Computed values

r2SCAN on r2SCAN+rVV10 geometries predicts that a Si atom (bonded to 2 C and 2 Cl) of intact adsorbed SiMe2Cl2 on bare Si(100), with buckled dimers (p(2×2)) (coverage 0.85 per nm²) (remark: at best metastable, as a reacted form is lower) has a Bader charge of Si (ground state) of 2.81 e.

r2SCAN on r2SCAN+rVV10 geometries predicts that a surface Si atom (bonded to 3 N, and to Si of the adsorbate; 1.4 Å below the adsorbate-free surface's top heavy atom) beside reacted SiF2 (turned into F2H2NSi (with NH2 from the slab, on Si)) on β-Si3N4(0001) (6.0 NH2/nm², 6.0 NH/nm²) (0.67 nm⁻² coverage) (remark: other products may be lower) has a Bader charge of Si (ground state) of 2.62 e and a Bader charge of Si (with the core hole, counting its charge) of 1.90 e.

r2SCAN on r2SCAN+rVV10 geometries gives a Si atom (bonded to H and 3 Cl, and to Si of the surface) of intact adsorbed SiHCl3 on bare Pnma-NiSi(010) (shortest cell edge along b) (0.89 nm⁻² coverage) (remark: the thin slab distorts; the surface is metastable, as it has a lower form; at best metastable, as a reacted form is lower) a Bader charge of Si (ground state) of 1.71 e, a Bader charge of Si (with the core hole, counting its charge) of 0.81 e and an adsorbate's gain of Bader electrons with the core hole (which overstates the charge transfer) of 1.01.

r2SCAN meta-GGA gives the Hf-As pair (Hf_Si–As_Si) in quartz (silicon(IV) oxide) (P3221, #154) (in the q = +1 charge state) a Bader charge of Si (one atom 4.7 Å from the defect's centre) of 3.22 e.

r2SCAN on r2SCAN+rVV10 geometries predicts that a surface Si atom (bonded to 3 Co and 2 Si, and to Cl and Hf of the adsorbate; level with the adsorbate-free surface's top heavy atom; one of 2 alike) beside intact adsorbed HfCl4 on bare CoSi2(111), ending in a Si-Co-Si trilayer (coverage 0.91 per nm²) (remark: at best metastable, as a reacted form is lower) has a Bader charge of Si (ground state) of 0.73 e and a Bader charge of Si (with the core hole, counting its charge) of -0.19 e.